DFT results

Ti₂MnSe₄S₂ [C2/m]
functional: HSE06
remark: doubtful: it includes the strain energy of another functional's geometry
mixing energy relative to Ti₂MnSe₆ and Ti₂MnS₆ in the C2/m structure: -1.437 meV/atom